Q: What does r²SCAN give for the (1 0 0) surface of orthorhombic MgNiSn2 (Cmmm, No. 65) (4.6 Å film)?
A: The mean density of states in a window of roughly ±0.2 eV centred on E_F is 0.563 states/eV per atom.

Task: estimate the GGA-PBEsol result for the (0 1 0) surface of orthorhombic La2AgCu (Pmn2_1, No. 31) (7.5 Å film).
Answer: mean density of states in a window of roughly ±0.2 eV centred on E_F 0.997 states/eV per atom

Q: What does r²SCAN give for the (1 1 0) surface of orthorhombic LaYNiCu (Amm2, No. 38) (8.5 Å film)?
A: The mean density of states in a window of roughly ±0.2 eV centred on E_F is 1.000 states/eV per atom.

Task: estimate the r²SCAN result for the (100) surface of Al4Si (I4/m) (12.5 Å film).
Answer: mean density of states in a window of roughly ±0.2 eV centred on E_F 0.359 states/eV per atom

Q: What does HSE give for tetragonal HfIr2In (I4/mmm, No. 139)?
A: The mean density of states in a window of roughly ±0.2 eV centred on E_F is 0.182 states/eV per atom and the Fermi-surface average of v_F is 10.65 10⁵ m/s.

Task: estimate the optB88-vdW result for monoclinic Pt3Sn4 (C2/m, No. 12).
Answer: mean density of states in a window of roughly ±0.2 eV centred on E_F 0.323 states/eV per atom

Q: What does r²SCAN+rVV10 give for the (0 0 1) surface of tetragonal Pd2Te (I4/mmm, No. 139) (8.2 Å film)?
A: The mean density of states in a window of roughly ±0.2 eV centred on E_F is 0.573 states/eV per atom.

Task: estimate the HSE result for the (10-10) surface of rhombohedral SrAu2Cu (R-3m, No. 166) (10.2 Å film).
Answer: mean density of states in a window of roughly ±0.2 eV centred on E_F 0.274 states/eV per atom

Q: What does HSE give for the (1 1 0) surface of tetragonal Ca5RhPd4 (P4/mmm, No. 123) (5.0 Å film)?
A: The mean density of states in a window of roughly ±0.2 eV centred on E_F is 0.299 states/eV per atom.

Q: What does TASK give for the (1 1 0) surface of tetragonal ZrPdAg (I4mm, No. 107) (12.3 Å film)?
A: The mean density of states in a window of roughly ±0.2 eV centred on E_F is 0.503 states/eV per atom.

Task: estimate the WC result for a slab cut parallel to the (0001) plane of Co (cobalt) (about 10 Å thick, with Ir for the outermost Co).
Answer: mean density of states in a window of roughly ±0.2 eV centred on E_F 1.123 states/eV per atom, spin polarization around the Fermi energy -11.73 % and largest local magnetic moment (spin contribution) 1.688 Bohr magnetons

Task: estimate the BLYP result for B20 nickel monosilicide.
Answer: mean density of states in a window of roughly ±0.2 eV centred on E_F 0.326 states/eV per atom

Q: What does r²SCAN give for the (10-10) surface of trigonal Ba6NiCu (P-31c, No. 163) (13.2 Å film)?
A: The mean density of states in a window of roughly ±0.2 eV centred on E_F is 0.933 states/eV per atom.

Task: estimate the r²SCAN result for tetragonal Y2ZrSb3 (I4/mmm, No. 139).
Answer: mean density of states in a window of roughly ±0.2 eV centred on E_F 0.362 states/eV per atom

Task: estimate the WC result for a slab cut parallel to the (110) plane of Y3Zn2Ga (about 8 Å thick).
Answer: mean density of states in a window of roughly ±0.2 eV centred on E_F 0.777 states/eV per atom

Q: What does optPBE-vdW give for the (10-10) surface of Mn2AlO6 (P-31m) (16.3 Å film)?
A: The mean density of states in a window of roughly ±0.2 eV centred on E_F is 0.406 states/eV per atom, the spin polarization around the Fermi energy is 98.77 % and the largest local magnetic moment (spin contribution) is 2.488 Bohr magnetons.

Q: What does r²SCAN give for the (10-10) surface of hexagonal Ti5Ru (P6_3/mmc, No. 194) (9.4 Å film)?
A: The mean density of states in a window of roughly ±0.2 eV centred on E_F is 1.274 states/eV per atom.

Task: estimate the r²SCAN+SOC result for the (1 0 0) surface of orthorhombic MnCo (Pmma, No. 51) (5.8 Å film).
Answer: mean density of states in a window of roughly ±0.2 eV centred on E_F 1.182 states/eV per atom, largest local magnetic moment (spin contribution) 3.497 Bohr magnetons and maximum absolute local orbital moment 0.073 Bohr magnetons

Q: What does GGA-PBEsol give for the (11-20) surface of rhombohedral Rh3Co4 (R-3m, No. 166) (6.5 Å film)?
A: The mean density of states in a window of roughly ±0.2 eV centred on E_F is 1.421 states/eV per atom and the largest local magnetic moment (spin contribution) is 1.984 Bohr magnetons.

Task: estimate the rMS-RPBEl result for tetragonal CeCo2Ge2 (I4/mmm, No. 139).
Answer: mean density of states in a window of roughly ±0.2 eV centred on E_F 1.128 states/eV per atom, spin polarization around the Fermi energy 38.96 % and largest local magnetic moment (spin contribution) 0.522 Bohr magnetons

Task: estimate the r²SCAN-L result for SrAl (R-3m).
Answer: mean density of states in a window of roughly ±0.2 eV centred on E_F 0.537 states/eV per atom and Fermi-surface average of v_F 3.181 10⁵ m/s

Task: estimate the GGA-PBEsol result for the (1 1 0) surface of cubic InNiSb (F-43m, No. 216) (10.9 Å film).
Answer: mean density of states in a window of roughly ±0.2 eV centred on E_F 0.416 states/eV per atom

Task: estimate the GGA-PBEsol result for the (10-10) surface of hexagonal Ca2Mg3Zn (P6_3/mmc, No. 194) (5.3 Å film).
Answer: mean density of states in a window of roughly ±0.2 eV centred on E_F 0.869 states/eV per atom

Task: estimate the OFR2 result for Sc2SbS (R-3m).
Answer: mean density of states in a window of roughly ±0.2 eV centred on E_F 0.474 states/eV per atom and Fermi-surface average of v_F 4.633 10⁵ m/s

Task: estimate the GGA-PBEsol result for hexagonal NiGe (nickel germanide) (P6/mmm, No. 191).
Answer: mean density of states in a window of roughly ±0.2 eV centred on E_F 0.628 states/eV per atom

Q: What does SG4 give for the (0 0 1) surface of monoclinic La8PdSn2 (C2/m, No. 12) (19.3 Å film)?
A: The mean density of states in a window of roughly ±0.2 eV centred on E_F is 1.086 states/eV per atom.

Task: estimate the vdW-DF2 result for the (010) surface of AgCuNiSn (P21/m) (6.5 Å film) (remark: doubtful).
Answer: mean density of states in a window of roughly ±0.2 eV centred on E_F 0.447 states/eV per atom

Q: What does DFT-LDA give for a slab cut parallel to the (110) plane of HfIrSn (about 9 Å thick)?
A: The mean density of states in a window of roughly ±0.2 eV centred on E_F is 0.954 states/eV per atom.

Task: estimate the HSE result for the (001) surface of Ti2Nb (I4/mmm) (17.5 Å film).
Answer: mean density of states in a window of roughly ±0.2 eV centred on E_F 1.232 states/eV per atom

Q: What does HISS give for the (1 1 0) surface of tetragonal Nb3IrPt2 (P4/mmm, No. 123) (4.0 Å film)?
A: The mean density of states in a window of roughly ±0.2 eV centred on E_F is 0.741 states/eV per atom.

Q: What does DFT-LDA give for the (100) surface of V2Sn (I4/mmm) (4.8 Å film)?
A: The mean density of states in a window of roughly ±0.2 eV centred on E_F is 1.210 states/eV per atom.

Task: estimate the SCAN+rVV10 result for the (0 0 1) surface of monoclinic In5As3Sb2 (C2/m, No. 12) (13.1 Å film).
Answer: mean density of states in a window of roughly ±0.2 eV centred on E_F 0.416 states/eV per atom